First-principles data

We ran HSEsol on the (10-10) surface of Zr3CoAl3Sn2 (space group P-62m) (18.1 Å film) and found that its net moment is 0.12 μB per atom.

When a neutral chlorine vacancy defect (VCl) (site 2 of 2) in tetragonal AgCl₆CuTl₂ (space group #139) (30-atom cell, from the pure elements) is calculated with r²SCAN+SOC (remark: doubtful: it includes the strain energy of another functional's geometry), the defect formation energy is 1.16 eV.

We ran hybrid DFT (HSE06) on the rhombohedral BaO₃Sn (11-20) surface (space group #148) (8.5 Å film) and found that its mean distance to the nearest neighbour is 2.123 Å, its distance between the film's outermost nuclei is 7.877 Å and its shortest distance between two atoms is 1.950 Å.

When tetragonal Au₃Ca₂SnZn₄ (space group #115) is calculated with DFT (r2SCAN), the lattice constant a is 4.296 Å and the lattice constant c is 11.12 Å.